{"formula": "CsCoS2 (cesium cobalt sulfide)", "sg": "Immm, No. 71", "xc": "PBEsol", "bulk modulus K [GPa]": 23}
{"formula": "Ba-Pd-Cu compound BaPd2Cu3", "sg": "P6/mmm, No. 191", "xc": "PBEsol", "bulk modulus K [GPa]": 102}
{"formula": "Fr2ZnF5", "sg": "P4/mmm", "xc": "PET-MAD-S 1.6 (machine-learned potential)", "bulk modulus K [GPa]": 39}
{"formula": "Ca-Mg-In compound CaMg6In2", "sg": "P4/mmm, No. 123", "xc": "HSE06", "bulk modulus K [GPa]": 37}
{"formula": "La2C (lanthanum carbide)", "sg": "P4/mmm, No. 123", "xc": "PBEsol", "bulk modulus K [GPa]": 64}
{"formula": "Cu-Zn-Sn compound Cu4ZnSn", "sg": "F-43m, No. 216", "xc": "PBEsol", "bulk modulus K [GPa]": 127}
{"formula": "InCaO6I", "sg": "P312, No. 149", "xc": "PBEsol", "bulk modulus K [GPa]": 94}
{"formula": "PdO2", "sg": "P-3m1", "xc": "rev-vdW-DF2", "bulk modulus K [GPa]": 74}